DFT results

r2SCAN run on S4 Sn1 Zn3 (P4/mmm) finished: ρ_calc = 5.018 g/cm³, average nearest-neighbor distance ⟨dNN⟩ = 2.485 Å, unit-cell parameter a = 3.766 Å, length of lattice vector c = 10.34 Å, avg. NN distance at the Zn site (6 neighbors) = 2.620 Å
HSE06 run on Mg2 S3 Se1 Zn2 (Cmm2) finished: ρ_calc = 3.325 g/cm³, average nearest-neighbor distance ⟨dNN⟩ = 2.403 Å, unit-cell parameter a = 7.916 Å, unit cell dimension b = 7.944 Å, length of lattice vector c = 5.630 Å, mean bond length at the Mg site for 4-fold coordination = 2.469 Å
r2SCAN run on Au2 Ba1 Se4 Sn1 (I222) finished: ρ_calc = 6.726 g/cm³, average nearest-neighbor distance ⟨dNN⟩ = 2.584 Å, unit-cell parameter a = 6.850 Å, unit cell dimension b = 8.212 Å, length of lattice vector c = 8.478 Å, avg. NN distance at the Sn site (4 neighbors) = 2.565 Å
r2SCAN run on Bi1 In4 Sb2 Se1 (I-42m) finished: ρ_calc = 5.728 g/cm³, average nearest-neighbor distance ⟨dNN⟩ = 2.821 Å, unit-cell parameter a = 6.606 Å, length of lattice vector c = 13.16 Å, mean bond length at the Sb site for 4-fold coordination = 2.860 Å, mean bond length at the Bi site for 4-fold coordination = 2.927 Å